First-principles data

Compound; Symmetry; System; Functional; Remark; γ_surf [J/m^2]; experiment
Mg5YAg6; P2/m; (001) surface, 7.1 Å film; optB88-vdW; doubtful: it includes the strain energy of another functional's geometry; 0.88; -
Sr-Tl compound SrTl3; Pm-3m; (1 1 1) face, film thickness 11.3 Å; optB88-vdW; doubtful: it includes the strain energy of another functional's geometry; 0.54; -
Sr2Ti2AsSbOF2; I4mm; (100) surface, 4.0 Å film; r²SCAN; -; 0.92; -
copper bismuth sulfide (CuBiS2); Fdd2; (0 1 0) face, film thickness 9.7 Å; r²SCAN; doubtful: the cells may differ in a second way, such as a distortion that only some of them made, so their differences needn't come from the stated change; 0.15; -
Ca-La-Cu-Ga compound Ca2LaCu4Ga2; C2/m; (1 1 0) face, film thickness 7.8 Å; PET-OMat-S (machine-learned potential); -; 0.94; -
barium zirconium palladium antimonide (BaZrPd2Sb2); P-3m1; (10-10) face, film thickness 11.8 Å; SOGGA; doubtful: it includes the strain energy of another functional's geometry; 1.19; -
titanium orthosilicate; P-421m; (1 0 0) face, film thickness 10.9 Å; TM; doubtful: it includes the strain energy of another functional's geometry; 1.09; -
Rb2CaZn2Se4; C2/m; (010) surface, 4.1 Å film; HSE06; -; 0.29; -
La-Sc-Al compound LaSc2Al2; P4/mbm; (1 0 0) face, film thickness 4.3 Å; GAM; doubtful: it includes the strain energy of another functional's geometry; 1.67; -
Sc2Ge2Se5; Cm; (0 1 0) face, film thickness 5.5 Å; HSE06; -; 0.15; -
cesium silver chloride (Cs2AgCl); Cmcm; (0 0 1) face, film thickness 19.5 Å; r²SCAN; -; 0.19; -
Sc-Rh-Pd compound Sc5RhPd4; P4/mmm; (1 1 0) face, film thickness 9.2 Å; r²SCAN; -; 1.34; -
Au-Cu compound Au4Cu; I4/mmm; (0 0 1) face, film thickness 9.7 Å; EAM (force field); -; 1.35; Cu0.2Au0.8 (alloy): mean surface energy = 1.14 J/m² (1123 K)
HgCd2Se2Te; Cm; (0 1 0) face, film thickness 11.0 Å; LDA; doubtful: it includes the strain energy of another functional's geometry; 0.34; -
NdCoSi3; I4mm; (100) surface, 6.1 Å film; MACE-MPA-0 (machine-learned potential); -; 1.35; -
Zr-W-Zn compound Zr4WZn3; P4/mmm; (1 1 0) face, film thickness 11.8 Å; MACE-MPA-0 (machine-learned potential); -; 1.75; -
Sc-Ir-Sn compound Sc3Ir2Sn; P4/mmm; (1 0 1) face, film thickness 9.0 Å; r²SCAN; -; 1.68; -
lanthanum antimonide (La2Sb); P4/nmm; (1 0 1) face, film thickness 16.4 Å; r²SCAN; -; 0.98; -
scandium gallium aluminum nitride (Sc2GaAlN4); C2/m; (0 1 0) face, film thickness 4.6 Å; r²SCAN+SOC; doubtful: it includes the strain energy of another functional's geometry; 2.83; -
Ba-Pt-Ga compound Ba3Pt7Ga2; C2/m; (1 0 0) face, film thickness 13.8 Å; PBEsol; -; 1.13; -
NiAs-type titanium monoselenide; -; (11-20) face, film thickness 5.0 Å; SevenNet-0 (machine-learned potential); -; 0.66; -
lanthanum bismuth telluride (La2BiTe); I41/amd; (0 0 1) face, film thickness 9.7 Å; PBEsol; -; 0.50; -
RuAsSe; P21/c; (0 1 0) face, film thickness 9.1 Å; PBEsol; -; 1.33; -
scandium indium selenide (Sc3In2Se6); C2/m; (0 1 0) face, film thickness 11.5 Å; SevenNet-0 (machine-learned potential); -; 0.58; -
Zn-Al compound ZnAl; P4/nmm; (1 0 0) face, film thickness 12.7 Å; PBEsol; -; 1.03; -
manganese cobalt boride (MnCoB2); Pmc21; (0 1 0) face, film thickness 4.0 Å; HSE06; doubtful: it includes the strain energy of another functional's geometry; 1.66; -
InGa4As5; Cm; (010) surface, 6.1 Å film; BEEF-vdW; doubtful: it includes the strain energy of another functional's geometry; 0.59; -
sodium silver iodide (Na4AgI5); R-3m; (11-20) face, film thickness 6.7 Å; HSE12; doubtful: it includes the strain energy of another functional's geometry; 0.20; -
vanadium niobium oxide (VNbO4); C2/c; (0 1 0) face, film thickness 10.0 Å; HSE12; doubtful: it includes the strain energy of another functional's geometry; 0.12; -
zirconium germanide (Zr2Ge); P4/nmm; (1 0 0) face, film thickness 9.8 Å; LDA; doubtful: it includes the strain energy of another functional's geometry; 2.10; -
Mg3Y3CuZn2; P-62m; (10-10) surface, 12.8 Å film; HSE06; doubtful: it includes the strain energy of another functional's geometry; 1.28; -
Au-Cu-Sn compound AuCu5Sn6; R-3; (11-20) face, film thickness 7.2 Å; r²SCAN+D3(BJ)-ATM+SOC; doubtful: it includes the strain energy of another functional's geometry; 1.02; -